Calculated properties

crystal & space group & case & functional & Bader charge of the Ca atom in charge state 0 [e] \\
\hline
Ge4SeS3 & P-1 & Ca on Ge's site, an ordered alloy, on the 2i site with 3 S neighbours at a mean 2.44 Å & r²SCAN+rVV10 & 1.52 \\